{"formula": "(101) face of alpha-cristobalite SiO2 carrying 4.9 hydroxyls per square nanometre as single silanols", "case": "Al atom (bonded to C, and to O of the surface) of intact adsorbed AlMe, adsorption density 0.61 nm⁻²", "xc": "r2SCAN+rVV10", "bond length Al-C [Å]": 2.00, "bond length Al-O (to the surface) [Å]": 2.23, "height above the adsorbate-free surface's top heavy atom [Å]": 1.0}
{"formula": "Mo(110), with half a layer of O in threefold hollows (2×1)", "case": "Al atom (in CH3AlCl; bonded to C and Cl, and to 2 O of the surface) of reacted AlMe2Cl (split into CH3AlCl (on Mo and O) and CH3 (on Mo)), coverage 0.89 per nm²", "xc": "r2SCAN+rVV10", "remark": "other products may be lower", "bond length Al-C [Å]": 1.92, "bond length Al-Cl [Å]": 2.21, "shortest bond length Al-O (to the surface) [Å]": 1.81, "longest bond length Al-O (to the surface) [Å]": 1.82, "height above the adsorbate-free surface's top heavy atom [Å]": 1.4}
{"formula": "bare (0001)-oriented ruthenium surface", "case": "Al atom (in CH3Al; bonded to C, and to 3 Ru of the surface) of reacted AlHMe2 (split into CH4Al (on Ru) and CH3 (on Ru)), adsorption density 0.99 nm⁻²", "xc": "r2SCAN+rVV10", "remark": "other products may be lower", "bond length Al-C [Å]": 1.95, "shortest bond length Al-Ru (to the surface) [Å]": 2.51, "longest bond length Al-Ru (to the surface) [Å]": 2.58, "height above the adsorbate-free surface's top heavy atom [Å]": 2.0}
{"formula": "CoSi2(111) (bare, Si-Co-Si termination)", "case": "Al atom (bonded to 2 C and Cl, and to Co of the surface) of intact adsorbed AlMe2Cl, adsorption density 0.91 nm⁻²", "xc": "r2SCAN+rVV10", "remark": "at best metastable, as a reacted form is lower", "bond length Al-C [Å]": 1.98, "bond length Al-Cl [Å]": 2.44, "bond length Al-Co (to the surface) [Å]": 2.56, "height above the adsorbate-free surface's top heavy atom [Å]": 2.0}
{"formula": "O/TiN(111) (1 ML in bulk-continuation N sites, 1/3 of the O present as OH)", "case": "Al atom (bonded to 3 C, and to O of the surface) of intact adsorbed AlEt3, adsorption density 1.08 nm⁻²", "xc": "r2SCAN+rVV10", "remark": "an idealized termination", "bond length Al-C [Å]": 2.01, "bond length Al-O (to the surface) [Å]": 1.91, "height above the adsorbate-free surface's top heavy atom [Å]": 1.9}
{"formula": "gaseous chlorodimethylaluminium (AlMe2Cl)", "case": "Al atom (bonded to 2 C and Cl), in the isolated-molecule limit", "xc": "r2SCAN+rVV10", "bond length Al-C [Å]": 1.94, "bond length Al-Cl [Å]": 2.11}
{"formula": "clean β-Si3N4(10-10) surface", "case": "Al atom (in CH3Al; bonded to C, and to 3 N of the surface) of reacted AlMe2Cl (split into CH3Al (on N), CH3 (on Si) and Cl (on Si)), adsorption density 0.76 nm⁻²", "xc": "r2SCAN+rVV10", "remark": "other products may be lower", "bond length Al-C [Å]": 1.92, "shortest bond length Al-N (to the surface) [Å]": 1.84, "longest bond length Al-N (to the surface) [Å]": 2.22, "height above the adsorbate-free surface's top heavy atom [Å]": 1.1}
{"formula": "clean RuAl(110)", "case": "Al atom (in CH3AlCl; bonded to C and Cl, and to 2 Ru of the surface) of reacted AlMeCl2 (split into CH3AlCl (on Ru) and Cl (on Al and Ru)), adsorption density 1.00 nm⁻²", "xc": "r2SCAN+rVV10", "remark": "other products may be lower", "bond length Al-C [Å]": 1.95, "bond length Al-Cl [Å]": 2.26, "shortest bond length Al-Ru (to the surface) [Å]": 2.44, "longest bond length Al-Ru (to the surface) [Å]": 2.65, "height above the adsorbate-free surface's top heavy atom [Å]": 2.1}